Computed values

1. amorphous oxide with a metal composition of In:Ga:Zn = 2:3:1, O atom (bonded to 1 In, 1 Ga and 1 Zn; to 2 In, 1 Ga and 1 Zn without the defect; 3.24 Å from the defect) at an O vacancy holding one H (charge -1; as H on metal; the missing O was bonded to 3 In and 1 Ga; nearest metals Ga at 2.0 Å, In at 2.3 Å, In at 2.3 Å, In at 2.4 Å and Ga at 2.8 Å): HSE06 on r²SCAN geometries (remark: such values missed their lab check; a learned potential made the glass; it may ionize in a larger cell; metals trap two of the electrons, and in HSE06 such forms are almost never as stable as charge +1; includes a lasting rearrangement of the glass) ¹⁷O quadrupolar coupling constant C_Q 5.42 MHz
2. amorphous oxide of In and Ga in the atomic ratio 1:1, O atom (of a hydroxyl; neighbours In at 2.12 Å (which has 6 O), In at 2.12 Å (5 O), In at 2.64 Å (6 O); H at 0.972 Å; 0.97 Å from the defect) at two interstitial H from a split H2 (charge 0; as one H on metal and a hydroxyl; the metals nearest to either H are In at 1.8 Å, Ga at 2.3 Å, In at 2.7 Å, In at 2.7 Å and In at 2.8 Å): r²SCAN (remark: such values missed their lab check; a learned potential made the glass) ¹⁷O quadrupolar coupling constant C_Q -5.64 MHz, EFG asymmetry parameter η 0.69
3. amorphous In-Ga-Zn oxide (In:Ga:Zn = 2:1:3), O atom (bonded to 2 In, 1 Ga and 1 Zn; 3.98 Å from the defect) at interstitial H (charge -1; as a hydroxyl; nearest metals Zn at 2.2 Å, In at 2.4 Å, In at 2.6 Å, Zn at 2.7 Å and Zn at 2.8 Å): r²SCAN (remark: such values missed their lab check; a learned potential made the glass; it may ionize in a larger cell; metals trap two of the electrons, and in HSE06 such forms are almost never as stable as charge +1) ¹⁷O quadrupolar coupling constant C_Q 3.30 MHz, EFG asymmetry parameter η 0.33
4. amorphous oxide with a metal composition of In:Ga:Zn = 5:1:3, O atom (bonded to 1 In and 3 Zn; 2.85 Å from the defect) at an O vacancy (charge 0; the missing O was bonded to 2 In and 2 Zn; nearest metals Zn at 1.5 Å, In at 1.9 Å, In at 2.0 Å, Zn at 2.9 Å and Zn at 3.5 Å): r²SCAN (remark: such values missed their lab check; a learned potential made the glass; the structure isn't a minimum in HSE06) ¹⁷O quadrupolar coupling constant C_Q 3.03 MHz, EFG asymmetry parameter η 0.41
5. amorphous oxide of In and Ga in the atomic ratio 1:5, O atom (bonded to 3 Ga; 2.65 Å from the defect) at interstitial H (charge -1; as H on metal; nearest metals Ga at 1.5 Å, Ga at 3.0 Å, Ga at 3.0 Å, Ga at 3.2 Å and Ga at 3.3 Å): LAK on r²SCAN geometries (remark: such values missed their lab check; a learned potential made the glass; usually not the lowest form at this charge) ¹⁷O quadrupolar coupling constant C_Q 5.38 MHz
6. amorphous oxide with a metal composition of In:Ga:Zn = 2:1:2, O atom (bonded to 2 In, 1 Ga and 1 Zn; 3.53 Å from the defect) at interstitial H (charge -1; as a hydroxyl; nearest metals Zn at 2.6 Å, Zn at 2.7 Å, In at 2.7 Å, Ga at 3.0 Å and Zn at 3.2 Å): r²SCAN (remark: such values missed their lab check; a learned potential made the glass; it may ionize in a larger cell; metals trap two of the electrons, and in HSE06 such forms are almost never as stable as charge +1; includes a lasting rearrangement of the glass) ¹⁷O quadrupolar coupling constant C_Q -2.92 MHz, EFG asymmetry parameter η 0.20
7. amorphous Ga₂O₃ (a-Ga₂O₃), O atom (bonded to 4 Ga; to 3 Ga without the defect; 1.74 Å from the defect) at an O vacancy (charge +2; the missing O was bonded to 3 Ga; nearest metals Ga at 1.8 Å, Ga at 2.1 Å, Ga at 2.4 Å, Ga at 2.8 Å and Ga at 3.3 Å): HSE06 on r²SCAN geometries (remark: such values missed their lab check; a learned potential made the glass; the structure isn't a minimum in HSE06; includes a lasting rearrangement of the glass) ¹⁷O quadrupolar coupling constant C_Q 3.32 MHz
8. amorphous oxide of In and Ga in the atomic ratio 1:2, O atom (bonded to 1 In and 2 Ga; 3.38 Å from the defect) at interstitial H (charge +1; as a hydroxyl; nearest metals Ga at 2.4 Å, In at 2.6 Å, Ga at 3.1 Å, Ga at 3.2 Å and In at 3.2 Å): HSE06 on r²SCAN geometries (remark: such values missed their lab check; a learned potential made the glass; includes a lasting rearrangement of the glass) ¹⁷O quadrupolar coupling constant C_Q 5.61 MHz